First-principles data

- aqueous Ga–As oxidation reaction between H2O2 and the Ga(OH)2(H2O)–AsH2 molecular cluster model of GaAs, 2 further explicit waters, etchant at 1 mol/L, multistep oxidation: ωB97M-V/SMD//B3LYP-D4 (remark: this method missed its lab check; probably too high, as this functional overestimates saddles with a long O-O bond; includes the metal's uptake of water; the metal may hold too few waters) electronic energy of the first transition state relative to the separated reactants (As-O forms, O-O breaks and 2 H transfers) 57.1 kJ/mol